At the r²SCAN+rVV10 level, KSc$_{5}$Se$_{8}$ [C2/m, No. 12] shows a field gradient Vzz (K) of -1.34 ×10²¹ V/m², a field gradient's asymmetry (K) of 0.90, a quadrupole coupling size (K) of 1.96 MHz and a highest NQR line (K) of 1.10 MHz.
According to r²SCAN+U, Cr$_{2}$MoO$_{6}$Y [R3, No. 146] has a field gradient Vzz (Y) of 10.3 ×10²¹ V/m², a field gradient's asymmetry (Y) of 0.00, a field gradient Vzz (Mo) of 1.33 ×10²¹ V/m², a field gradient's asymmetry (Mo) of 0.00, a quadrupole coupling size (Mo) of 0.709 MHz and a highest NQR line (Mo) of 0.213 MHz.
At the r²SCAN+rVV10 level, Rb3Ce2ScS6 [C2/m] shows a field gradient Vzz (Sc) of 0.36 ×10²¹ V/m², a field gradient's asymmetry (Sc) of 0.24, a quadrupole coupling size (Sc) of 1.91 MHz and a highest NQR line (Sc) of 0.407 MHz.
According to r2SCAN meta-GGA, Cu$_{2}$Hf$_{2}$Sn [P4/mbm, No. 127] has a field gradient Vzz (Hf) of -25.0 ×10²¹ V/m², a field gradient's asymmetry (Hf) of 0.50, a quadrupole coupling size (Hf) of 2035 MHz, a highest NQR line (Hf) of 424 MHz, a field gradient Vzz (Cu) of 5.14 ×10²¹ V/m² and a field gradient's asymmetry (Cu) of 0.86.
According to r²SCAN+rVV10, K3GdBr6 [C2] has a field gradient Vzz (Gd) of -1.49 ×10²¹ V/m², a field gradient's asymmetry (Gd) of 0.02, a quadrupole coupling size (Gd) of 45.7 MHz and a highest NQR line (Gd) of 22.9 MHz.
At the r²SCAN+U level, MoO$_{6}$PaPu [P$\bar{3}$1c, No. 163] shows a field gradient Vzz (Mo) of 0.42 ×10²¹ V/m², a field gradient's asymmetry (Mo) of 0.00, a quadrupole coupling size (Mo) of 0.225 MHz, a highest NQR line (Mo) of 0.067 MHz, a field gradient Vzz (O) of 3.59 ×10²¹ V/m² and a field gradient's asymmetry (O) of 0.64.
At the r2SCAN meta-GGA level, CrMg$_{2}$Pd$_{8}$ [C2/m, No. 12] shows a field gradient Vzz (Mg) of -0.39 ×10²¹ V/m², a field gradient's asymmetry (Mg) of 0.09, a quadrupole coupling size (Mg) of 1.89 MHz and a highest NQR line (Mg) of 0.566 MHz.
According to r²SCAN+rVV10, chalcopyrite GeSb$_{2}$Zn has a field gradient Vzz (Zn) of 0.25 ×10²¹ V/m², a field gradient's asymmetry (Zn) of 0.00, a quadrupole coupling size (Zn) of 0.750 MHz, a highest NQR line (Zn) of 0.225 MHz, a field gradient Vzz (Ge) of 0.41 ×10²¹ V/m² and a field gradient's asymmetry (Ge) of 0.00.
According to r2SCAN meta-GGA, CaO$_{2}$ [Immm, No. 71] has a field gradient Vzz (Ca) of 1.46 ×10²¹ V/m², a field gradient's asymmetry (Ca) of 0.91, a quadrupole coupling size (Ca) of 1.44 MHz, a highest NQR line (Ca) of 0.280 MHz, a field gradient Vzz (O) of 30.2 ×10²¹ V/m² and a field gradient's asymmetry (O) of 0.07.
According to r2SCAN meta-GGA, Al$_{3}$Cu$_{10}$ [P6$_{3}$/m, No. 176] has a field gradient Vzz (Al) of -0.18 ×10²¹ V/m², a field gradient's asymmetry (Al) of 0.81, a quadrupole coupling size (Al) of 0.640 MHz and a highest NQR line (Al) of 0.175 MHz.
At the r2SCAN meta-GGA level, LaO$_{6}$PaRa$_{2}$ [C2/m, No. 12] shows a field gradient Vzz (Ra) of -15.6 ×10²¹ V/m², a field gradient's asymmetry (Ra) of 0.70, a field gradient Vzz (La) of -4.64 ×10²¹ V/m², a field gradient's asymmetry (La) of 0.52, a quadrupole coupling size (La) of 23.1 MHz and a highest NQR line (La) of 4.81 MHz.
At the r2SCAN meta-GGA level, In5Al [Cm] shows a field gradient Vzz (Al) of -0.75 ×10²¹ V/m², a field gradient's asymmetry (Al) of 0.12, a quadrupole coupling size (Al) of 2.67 MHz and a highest NQR line (Al) of 0.800 MHz.